First-principles data

According to r2SCAN+rVV10, polar Pca2₁ HfO2 with cation-site fractions of 6.25% Sc and 6.25% V (stress-free, one quasi-random Hf28Sc2V2O64 cell) has a V per cation of 33.03 Å3 and an average polar anion displacement relative to the fluorite structure of 0.246 Å.

At the r2SCAN+rVV10 level, Mg-substituted polar orthorhombic Hf0.75Zr0.25O2 with Mg on 3.12% of cation sites and 1.56% of the O sites vacant to compensate it (stress-free, one quasi-random Hf23Zr8MgO63 cell, uniform polarization reversal with the polar and spacer layers swapping roles) (remark: another path to the same state is lower) shows a volume per cation at the transition state of 35.44 Å3 and a calculated band gap (at the transition state) of 4.21 eV.

According to r2SCAN+rVV10, polar o-phase ZrO2 (Pca2_1) doped with Mg on 3.12% of cation sites, with 1.56% of the O sites vacant for charge compensation and a further 1.56% vacant uncompensated (stress-free, one quasi-random Zr31MgO62 cell, lowest unconstrained path found for polarization reversal in 32 formula units) has a volume per cation at the transition state of 33.78 Å3 and a calculated band gap (at the transition state) of 1.67 eV.

At the r2SCAN+rVV10 level, zinc-blende-type GaN alloyed with Sr and Sn at cation fractions of 16.7% and 16.7%, respectively (stress-free, one quasi-random Ga32Sr8Sn8N48 cell) shows a V per cation of 26.42 Å3.

According to r2SCAN+rVV10, Lu-substituted polar orthorhombic Hf0.5Zr0.5O2 with Lu on 6.25% of cation sites and 1.56% of the O sites vacant to compensate it (clamped to the polar phase's (111) plane at 0% biaxial strain, in its own lowest orientation, one quasi-random Hf15Zr15Lu2O63 cell) has a V per cation of 33.77 Å3 and an average biaxial film stress σ_f (compressive negative) of 0.2 GPa.

According to r2SCAN+rVV10, the antipolar o-phase (Pbca) of Hf0.5Zr0.5O2 in which N replaces 3.12% of the host anions and charge-balancing vacancies take up 1.56% of the O sublattice (clamped to the polar phase's (001) plane at 0% biaxial strain, in its own lowest orientation, one quasi-random Hf16Zr16O61N2 cell) has a V per cation of 33.56 Å3 and an average biaxial film stress σ_f (compressive negative) of 1.5 GPa.

According to r2SCAN+rVV10, Ga-doped wurtzite ZnO with Ga on 8.33% of cation sites and charge-compensating vacancies on 4.17% of cation sites (stress-free, one quasi-random Zn42Ga4O48 cell, lowest unconstrained path found for polarization reversal in 48 formula units) has a volume per cation at the transition state of 23.66 Å3, an axial ratio c/a at the transition state of 1.591 and a calculated band gap (at the transition state) of 1.13 eV.

According to r2SCAN+rVV10, Ce-doped Pbcn HfO2 (12.5 cat.% Ce) (clamped to the polar phase's (001) plane at -2% biaxial strain, in its own lowest orientation, one quasi-random Hf28Ce4O64 cell) has a V per cation of 36.25 Å3 and an average biaxial film stress σ_f (compressive negative) of -3.0 GPa.

According to r2SCAN+rVV10, wurtzite ZnO with Ca on 25% of the cation sites ((0001) film at +3% biaxial strain, one quasi-random Zn36Ca12O48 cell) has a V per cation of 25.95 Å3, a c/a of 1.432, a ū (cell-averaged internal parameter) of 0.4170 and an average biaxial film stress σ_f (compressive negative) of 4.2 GPa.

According to r2SCAN+rVV10, Sc-substituted polar orthorhombic HfO2 with Sc on 12.5% of cation sites and 3.12% of the O sites vacant to compensate it ((111) film at +2% biaxial strain, one quasi-random Hf28Sc4O62 cell, uniform polarization reversal with oxygen crossing the cation planes, through Pbcm) has a volume per cation at the transition state of 33.43 Å3 and a calculated band gap (at the transition state) of 4.07 eV.

According to r2SCAN+rVV10, antipolar orthorhombic (Pbca) ZrO2 with La on 6.25% of the cation sites and compensating vacancies on 1.56% of the O sites (clamped to the polar phase's (111) plane at -3% biaxial strain, in its own lowest orientation, one quasi-random Zr30La2O63 cell) has a V per cation of 33.15 Å3 and an average biaxial film stress σ_f (compressive negative) of -12.3 GPa.

At the r2SCAN+rVV10 level, wurtzite-type AlN with zinc substituted on 8.33% and titanium on 8.33% of the cation sites ((0001) film at -2% biaxial strain, one quasi-random Al40Zn4Ti4N48 cell, uniform polarization reversal through the layered hexagonal structure) shows a volume per cation at the transition state of 18.76 Å3, an axial ratio c/a at the transition state of 1.491 and a calculated band gap (at the transition state) of 1.51 eV.

At the r2SCAN+rVV10 level, vacancy-compensated Tb-doped HfO2 in the antipolar Pbca structure, 12.5% Tb on cation sites, 3.12% V_O on O sites (stress-free, one quasi-random Hf28Tb4O62 cell) shows a V per cation of 33.87 Å3.

At the r2SCAN+rVV10 level, Ca-substituted polar orthorhombic ZrO2 with Ca on 6.25% of cation sites and 3.12% of the O sites vacant to compensate it ((001) film at +2% biaxial strain, one quasi-random Zr30Ca2O62 cell, uniform polarization reversal with oxygen crossing the cation planes, through Pbcm) (remark: the polar phase is strongly distorted) shows a volume per cation at the transition state of 34.19 Å3 and a calculated band gap (at the transition state) of 3.50 eV.

At the r2SCAN+rVV10 level, antipolar orthorhombic (Pbca) HfO2 with Al on 3.12% of the cation sites and H on 1.56% of the anion sites (stress-free, one quasi-random Hf31AlO63H cell) shows a V per cation of 32.60 Å3.

According to r2SCAN+rVV10, polar orthorhombic (Pca21) HfO2 with Gd on 6.25% of the cation sites and compensating vacancies on 1.56% of the O sites ((001) film at 0% biaxial strain, one quasi-random Hf30Gd2O63 cell, uniform polarization reversal with the polar and spacer layers swapping roles) (remark: 4f levels left out) has a volume per cation at the transition state of 33.89 Å3 and a calculated band gap (at the transition state) of 3.79 eV.

At the r2SCAN+rVV10 level, Ga/V-codoped HfO2 in the antipolar Pbca phase, 9.38 cation% Ga and 9.38 cation% V (stress-free, one quasi-random Hf26Ga3V3O64 cell) shows a V per cation of 32.03 Å3.

According to r2SCAN+rVV10, Sr-substituted polar orthorhombic Hf0.5Zr0.5O2 with Sr on 6.25% of cation sites and 3.12% of the O sites vacant to compensate it ((111) film at -2% biaxial strain, one quasi-random Hf15Zr15Sr2O62 cell, uniform polarization reversal with the polar and spacer layers swapping roles) has a volume per cation at the transition state of 33.55 Å3 and a calculated band gap (at the transition state) of 4.06 eV.

At the r2SCAN+rVV10 level, wz-ZnO alloyed with S at an anion fraction of 2.08% (stress-free, Zn48O47S cell, uniform polarization reversal through the layered hexagonal structure) shows a volume per cation at the transition state of 22.72 Å3, an axial ratio c/a at the transition state of 1.309 and a calculated band gap (at the transition state) of 1.28 eV.

At the r2SCAN+rVV10 level, lanthanum- and hydrogen-doped tetragonal HfO2 (space group P42/nmc) with La on 3.12% of the cation sites and H on 1.56% of the anion sites (stress-free, one quasi-random Hf31LaO63H cell) shows a V per cation of 33.40 Å3.

According to r2SCAN+rVV10, polar orthorhombic Hf0.75Zr0.25O2 with Ti substituting for 6.25% of the cations (stress-free, one quasi-random Hf23Zr7Ti2O64 cell, lowest unconstrained path found for polarization reversal in 32 formula units) has a volume per cation at the transition state of 32.70 Å3 and a calculated band gap (at the transition state) of 3.48 eV.

According to r2SCAN+rVV10, zinc blende ZnO with Ca on 16.7% of the cation sites (stress-free, one quasi-random Zn40Ca8O48 cell) has a V per cation of 24.88 Å3.

At the r2SCAN+rVV10 level, polar orthorhombic (Pca21) ZrO2 with Er on 6.25% of the cation sites and compensating vacancies on 1.56% of the O sites ((001) film at 0% biaxial strain, one quasi-random Zr30Er2O63 cell, uniform polarization reversal with oxygen crossing the cation planes, through Pbcm) (remark: 4f levels left out) shows a volume per cation at the transition state of 33.43 Å3 and a calculated band gap (at the transition state) of 3.59 eV.

At the r2SCAN+rVV10 level, Fe-doped wurtzite AlN with Fe on 8.33% of cation sites (stress-free, one quasi-random Al44Fe4N48 cell, uniform polarization reversal through the layered hexagonal structure) (remark: an electronic state is unsure) shows a volume per cation at the transition state of 19.83 Å3, an axial ratio c/a at the transition state of 1.305 and a calculated band gap (at the transition state) of 0.88 eV.